DFT results

[transition-state theory on rev-vdW-DF2//r2SCAN+rVV10 (no better than guessing on published processes)] bare Cu(111) surface versus a methylated amorphous SiO₂ surface used to model SiOCH, with 2.8 Si-CH₃ and 1.4 OH per nm², initial uptake of dimethylbis(methylcyclopentadienyl)hafnium with no inhibitor, precursor supplied at 10 Pa (remark: this method missed its lab check on sticking probabilities; first steps on ideal surfaces, not a film's selectivity; one patch of a glass that a learned potential made; the limits are for a further step that takes 1 s or no time; the slab may have a lower form; this approach missed its lab check on selectivity; uptake on Cu(111) may be too high): lower limit of the common logarithm of the Cu(111)-to-SiOCH uptake-rate ratio at 150 °C = -6.1, lower limit of the common logarithm of the Cu(111)-to-SiOCH uptake-rate ratio at 250 °C = -4.5, lower limit of the common logarithm of the Cu(111)-to-SiOCH uptake-rate ratio at 350 °C = -3.4, upper bound of log_10(r_Cu(111)/r_SiOCH), r = uptake rate, at 150 °C = -3.0, upper bound of log_10(r_Cu(111)/r_SiOCH), r = uptake rate, at 250 °C = -2.3, upper bound of log_10(r_Cu(111)/r_SiOCH), r = uptake rate, at 350 °C = -1.9